Computed values

rev-vdW-DF2 predicts that O substituting for N in TaNbCN (P3m1) (under -0.5% of biaxial strain in the (0001) plane, 25% O) has an average DOS within approximately ±0.4 eV of the Fermi level of 0.365 states/eV per atom.
r2SCAN gives Fe4Co (I4/m) an average DOS within approximately ±0.4 eV of the Fermi level of 0.478 states/eV per atom, a spin polarization P close to the Fermi level of -44.75 % and a maximum atom-resolved spin moment of 2.808 Bohr magnetons.
PBEsol gives ordered Mo0.5W0.5O2 (No. 7) an average DOS within approximately ±0.4 eV of the Fermi level of 0.223 states/eV per atom.
WC predicts that L12 Pt3Ga has an average DOS within approximately ±0.4 eV of the Fermi level of 0.596 states/eV per atom.
LDA predicts that niobium substituting for titanium in TiMoS3Se (No. 156) (site fraction 1/4) (remark: doubtful) has an average DOS within approximately ±0.4 eV of the Fermi level of 0.325 states/eV per atom.
r2SCAN gives nickel monosilicide (No. 59) (+0.75% biaxial strain in the (001) plane) an average DOS within approximately ±0.4 eV of the Fermi level of 0.268 states/eV per atom.
PBEsol predicts that In substituting for Si in Co2HfSi2 (I4/mmm) (10% In) has an average DOS within approximately ±0.4 eV of the Fermi level of 0.589 states/eV per atom.
PBEsol predicts that KCoNiIn9 (No. 187) has an average DOS within approximately ±0.4 eV of the Fermi level of 0.324 states/eV per atom and a mixing energy relative to KCo2In9 and KNi2In9 in the P6/mmm structure of 0.372 meV atom⁻¹.
PBE predicts that LiPt6Pd (No. 123) has an average DOS within approximately ±0.4 eV of the Fermi level of 1.068 states/eV per atom.
PBE gives neutral ruthenium on the hafnium site in SrHfRu2Si2 (No. 99) (24-site supercell) an average DOS within approximately ±0.4 eV of the Fermi level of 0.644 states/eV per atom.
r2SCAN gives W3MoS4Te4 (Pm) (remark: doubtful) an average DOS within approximately ±0.4 eV of the Fermi level of 0.244 states/eV per atom.
PBE predicts that tin substituting for aluminum (next to 8 Al, 3 Hf and 1 Nb) in HfNbAl6 (No. 12) (site fraction 1/18) has an average DOS within approximately ±0.4 eV of the Fermi level of 0.240 states/eV per atom.
r2SCAN gives Hf2CN (C2/m) an average DOS within approximately ±0.4 eV of the Fermi level of 0.211 states/eV per atom.
PBEsol predicts that Ti2SiGe (Pmmm) has an average DOS within approximately ±0.4 eV of the Fermi level of 0.628 states/eV per atom.
r2SCAN gives gold (No. 225) an average DOS within approximately ±0.4 eV of the Fermi level of 0.304 states/eV per atom, a G_Hill of 18.24 GPa, an E_Hill of 52.64 GPa, a single-crystal elastic constant C11 of 168.1 GPa, a single-crystal elastic constant C12 of 146.5 GPa and a single-crystal elastic constant C44 of 25.95 GPa. Experimentally, Au (Fm-3m) has a shear modulus of 27 GPa (approximate value), a Young's modulus of 80 GPa (fcc, 298 K), a C11 of 192.44 GPa (single crystal, 296.5 K), a C12 of 157 GPa (fcc) and a C44 of 40 GPa (single crystal).
PBE predicts that Hf substituting for Zr (site 3 of 3) in Zr3WTiC5 (R3m) (16.7% Hf) has an average DOS within approximately ±0.4 eV of the Fermi level of 0.246 states/eV per atom.
GFN1-xTB (tight binding) predicts that a neutral Si vacancy (site 1 of 3) in MoSi3C4 (P3m1) (32-atom cell) has an average DOS within approximately ±0.4 eV of the Fermi level of 0.487 states/eV per atom.
LDA gives a neutral F interstitial in MoB4 (Immm) (25-atom cell) an average DOS within approximately ±0.4 eV of the Fermi level of 0.161 states/eV per atom.
r²SCAN+D3(BJ) gives TaNbW2Se8 (Pmm2) an average DOS within approximately ±0.4 eV of the Fermi level of 0.333 states/eV per atom.
LAK gives zirconium substituting for hafnium (site 2 of 2) in Hf3Ti3O (No. 8) (16.7% Zr doping) an average DOS within approximately ±0.4 eV of the Fermi level of 0.683 states/eV per atom.
PBE predicts that ε-hafnium(II) hydride (No. 139) has an average DOS within approximately ±0.4 eV of the Fermi level of 0.206 states/eV per atom.
PBE+D3(BJ) gives neutral zirconium on the tantalum site (site 2 of 2) in HfZrTa2S8 (No. 10) (24-site supercell) an average DOS within approximately ±0.4 eV of the Fermi level of 0.301 states/eV per atom.
LDA gives a neutral silver monovacancy in TiAg (No. 129) (32-site supercell) an average DOS within approximately ±0.4 eV of the Fermi level of 0.568 states/eV per atom.
PBE gives IrMoO5 (No. 38) an average DOS within approximately ±0.4 eV of the Fermi level of 0.320 states/eV per atom.
LDA predicts that Lu2Zn17 (No. 166) has an average DOS within approximately ±0.4 eV of the Fermi level of 0.241 states/eV per atom.
PBE predicts that chlorine substituting for phosphorus in HfTiSbP (No. 186) (site fraction 1/8) has an average DOS within approximately ±0.4 eV of the Fermi level of 0.380 states/eV per atom.
r2SCAN gives Nb3W2C2N3 (No. 156) an average DOS within approximately ±0.4 eV of the Fermi level of 0.138 states/eV per atom.
rev-vdW-DF2 predicts that Hf2Ta2NbC5 (No. 12) has an average DOS within approximately ±0.4 eV of the Fermi level of 0.290 states/eV per atom.
PBE predicts that Ge substituting for Sn (site 1 of 2) in Ni2CuSn (Amm2) (1 in 8) has an average DOS within approximately ±0.4 eV of the Fermi level of 0.607 states/eV per atom.
PBE predicts that a neutral tin self-interstitial in GeSi2C2Sn (No. 156) (24-site supercell) (remark: doubtful) has an average DOS within approximately ±0.4 eV of the Fermi level of 0.169 states/eV per atom.
r²SCAN+SOC predicts that Sc16Al15Au (No. 225) has an average DOS within approximately ±0.4 eV of the Fermi level of 0.512 states/eV per atom.
PBEsol gives bismuth substituting for platinum in PtTe (No. 166) (site fraction 1/14) an average DOS within approximately ±0.4 eV of the Fermi level of 0.477 states/eV per atom.